Simulation summary

Pt(111) (clean surface), ordered monolayer of the carboxylic acid C12H22O2 (R-COOH → RCOO* + ½ H2, R = undec-10-enyl), 4.28 molecules/nm², 2 per cell
functional: BEEF-vdW on rev-vdW-DF2 geometries
remark: this kind of calculation missed its lab check; such changes were mostly too negative
WF shift vs. uncoated substrate: -1.52 eV